Computed values

α-Al2O3 in R-3c, Ni on Al's site, charge +1, no free-carrier scattering, 1e20 defects/cm³, averaged over directions by PBEsol (partly with r²SCAN force constants) + T-matrix and Boltzmann transport (remark: the same calculation in r2SCAN missed its lab check on dopants that give free carriers; the defect's scattering is probably a little low) → κ_L (300 K, defect IFC perturbation only) 34.6 W m⁻¹ K⁻¹
4H-SiC in P63mc, interstitial W, 4H polytype, neutral, 1e20 defects/cm³, averaged over directions by r²SCAN + T-matrix and Boltzmann transport (remark: this method missed its lab check) → lattice thermal conductivity (T = 300 K, boundary mean free path Λ_b = 20 nm) 19.3 W m⁻¹ K⁻¹, lattice thermal conductivity (T = 300 K, boundary mean free path Λ_b = 100 nm) 33.1 W m⁻¹ K⁻¹, lattice thermal conductivity (T = 300 K, boundary mean free path Λ_b = 1000 nm) 48.0 W m⁻¹ K⁻¹
zinc-blende AlP, C_P, 1×10²⁰ cm⁻³ of defects in the -1 charge state, neglecting phonon-carrier scattering by HSE06 (partly with r²SCAN force constants) + T-matrix and Boltzmann transport (remark: the same calculation in r2SCAN missed its lab check on dopants that give free carriers; the defect's scattering is probably a little low) → κ_L (300 K, defect IFC perturbation only) 76.7 W m⁻¹ K⁻¹
As1 Ga1, Ag_Ga, q = -2, without phonon-carrier scattering by PBEsol (partly with r²SCAN force constants) + T-matrix and Boltzmann transport (remark: the same calculation in r2SCAN missed its lab check on dopants that give free carriers; the defect's scattering is probably a little low) → lattice thermal conductivity at 300 K for a defect concentration of 1 × 10¹⁷ cm⁻³ 35.9 W m⁻¹ K⁻¹, κ_ph (T = 300 K, n_def = 1 × 10¹⁸ cm⁻³) 35.2 W m⁻¹ K⁻¹, lattice thermal conductivity at 300 K for a defect concentration of 1 × 10¹⁹ cm⁻³ 31.3 W m⁻¹ K⁻¹, lattice thermal conductivity (LTC) with 1 × 10^20 defects/cm^3 at T = 300 K 21.3 W m⁻¹ K⁻¹, lattice thermal conductivity at 300 K for a defect concentration of 1 × 10²¹ cm⁻³ 10.5 W m⁻¹ K⁻¹
Ga1 In1 O4 Zn1 in R3m, No. 160, Au_Ga, ordered structure, neutral defects, concentration 1 × 10²⁰ cm⁻³, directionally averaged by r²SCAN + T-matrix and Boltzmann transport (remark: this method missed its lab check; the real, disordered material conducts heat much less well) → phonon thermal conductivity at 300 K with the defect's mass mismatch but unchanged force constants 20.9 W m⁻¹ K⁻¹, κ_L (300 K, defect IFC perturbation only) 21.1 W m⁻¹ K⁻¹
wurtzite AlN in P63mc, interstitial Fe, charge +1, 3 unpaired electrons, no free-carrier scattering, 1e20 defects/cm³ by r²SCAN + T-matrix and Boltzmann transport (remark: this method missed its lab check on dopants that give free carriers; the defect's scattering is probably a little low; leaves out scattering by the defect's spin or reorientation) → in-plane (⊥ c) lattice thermal conductivity at 300 K 151 W m⁻¹ K⁻¹, c-axis lattice thermal conductivity κ_L at 300 K 139 W m⁻¹ K⁻¹
Al1 As1, P_As, uncharged defects, concentration 1×10^20 cm^-3 by r²SCAN + T-matrix and Boltzmann transport (remark: this method missed its lab check) → lattice thermal conductivity (T = 300 K, boundary mean free path Λ_b = 20 nm) 8.20 W m⁻¹ K⁻¹, lattice thermal conductivity (T = 300 K, boundary mean free path Λ_b = 100 nm) 20.2 W m⁻¹ K⁻¹, lattice thermal conductivity (T = 300 K, boundary mean free path Λ_b = 1000 nm) 43.3 W m⁻¹ K⁻¹
β-Si₃N₄, Al_Si, defects of charge -1, no scattering by free electrons or holes, mean over crystal directions by r²SCAN + T-matrix and Boltzmann transport (remark: this method missed its lab check on dopants that give free carriers; the defect's scattering is probably a little low; this method makes the pure crystal's conductivity far too high) → lattice thermal conductivity at 300 K for a defect concentration of 1 × 10¹⁷ cm⁻³ 205 W m⁻¹ K⁻¹, κ_ph (T = 300 K, n_def = 1 × 10¹⁸ cm⁻³) 204 W m⁻¹ K⁻¹, lattice thermal conductivity at 300 K for a defect concentration of 1 × 10¹⁹ cm⁻³ 199 W m⁻¹ K⁻¹, lattice thermal conductivity (LTC) with 1 × 10^20 defects/cm^3 at T = 300 K 164 W m⁻¹ K⁻¹, lattice thermal conductivity at 300 K for a defect concentration of 1 × 10²¹ cm⁻³ 90.6 W m⁻¹ K⁻¹
diamond (C), Siᵢ, charge-neutral, N↑ − N↓ = 2 by HSE06 (partly with r²SCAN force constants) + T-matrix and Boltzmann transport (remark: the same calculation in r2SCAN missed its lab check; leaves out scattering by the defect's spin or reorientation; rough, as it's largely extrapolated to long waves; from a small supercell, whose images affect the defect strongly) → lattice thermal conductivity at 300 K for a defect concentration of 1 × 10²¹ cm⁻³ 213 W m⁻¹ K⁻¹
B1 N1 in F4̄3m, No. 216, Al_B, uncharged defects, concentration 1×10^20 cm^-3 by HSE06 (partly with r²SCAN force constants) + T-matrix and Boltzmann transport (remark: the same calculation in r2SCAN missed its lab check) → lattice thermal conductivity (T = 300 K, boundary mean free path Λ_b = 20 nm) 58.4 W m⁻¹ K⁻¹, lattice thermal conductivity (T = 300 K, boundary mean free path Λ_b = 100 nm) 146 W m⁻¹ K⁻¹, lattice thermal conductivity (T = 300 K, boundary mean free path Λ_b = 1000 nm) 284 W m⁻¹ K⁻¹
β-Ga₂O₃, Sc_Ga, charge-neutral defects at octahedral gallium sites, mean over crystal directions by r²SCAN + T-matrix and Boltzmann transport (remark: this method missed its lab check) → lattice thermal conductivity at 300 K for a defect concentration of 1 × 10¹⁷ cm⁻³ 18.7 W m⁻¹ K⁻¹, κ_ph (T = 300 K, n_def = 1 × 10¹⁸ cm⁻³) 18.7 W m⁻¹ K⁻¹, lattice thermal conductivity at 300 K for a defect concentration of 1 × 10¹⁹ cm⁻³ 18.7 W m⁻¹ K⁻¹, lattice thermal conductivity (LTC) with 1 × 10^20 defects/cm^3 at T = 300 K 18.2 W m⁻¹ K⁻¹, lattice thermal conductivity at 300 K for a defect concentration of 1 × 10²¹ cm⁻³ 14.9 W m⁻¹ K⁻¹
rutile SnO₂ in P4₂/mnm, No. 136, Mo_Sn, 1×10²⁰ cm⁻³ of defects in the +2 charge state, neglecting phonon-carrier scattering by r²SCAN + T-matrix and Boltzmann transport (remark: this method missed its lab check on dopants that give free carriers; the defect's scattering is probably a little low; the change in the bonds probably reaches beyond the atoms calculated) → in-plane (⊥ c) lattice thermal conductivity at 300 K 29.7 W m⁻¹ K⁻¹, c-axis lattice thermal conductivity κ_L at 300 K 42.6 W m⁻¹ K⁻¹
bixbyite In₂O₃, P_In, C2 site of the In sublattice, net charge +2, 1x10^20 defects per cm^3, ignoring scattering by free electrons and holes by r²SCAN + T-matrix and Boltzmann transport (remark: this method missed its lab check on dopants that give free carriers; the defect's scattering is probably a little low) → κ_L (300 K, defect IFC perturbation only) 8.15 W m⁻¹ K⁻¹
baddeleyite-type HfO₂, Mo_Hf, defects of charge +2 at 1 x 10^20 /cm^3, no scattering by free electrons or holes, axis convention c > b > a by HSE06 (partly with r²SCAN force constants) + T-matrix and Boltzmann transport (remark: the same calculation in r2SCAN missed its lab check on dopants that give free carriers; the defect's scattering is probably a little low; the host's anharmonic force constants fit less well than usual) → κ_L along a at 300 K 11.8 W m⁻¹ K⁻¹, b-axis lattice thermal conductivity κ_lat at 300 K 12.5 W m⁻¹ K⁻¹, lattice thermal conductivity κ_L along c* at 300 K 10.1 W m⁻¹ K⁻¹
Si, Pb_Si, uncharged defects, concentration 1×10^20 cm^-3 by PBEsol (partly with r²SCAN force constants) + T-matrix and Boltzmann transport (remark: the same calculation in r2SCAN missed its lab check) → lattice thermal conductivity (T = 300 K, boundary mean free path Λ_b = 20 nm) 12.0 W m⁻¹ K⁻¹, lattice thermal conductivity (T = 300 K, boundary mean free path Λ_b = 100 nm) 22.7 W m⁻¹ K⁻¹, lattice thermal conductivity (T = 300 K, boundary mean free path Λ_b = 1000 nm) 32.8 W m⁻¹ K⁻¹